Formula & Space group & Functional & Calculated energy gap [eV] \\
\hline
GaSi₃C₃N & Pm & HSE06 & 3.60 \\
Mg₃W₃Si₄O₁₀S₆F₂ & Cm & DD-r2SCANH with spin-orbit coupling & 2.64 \\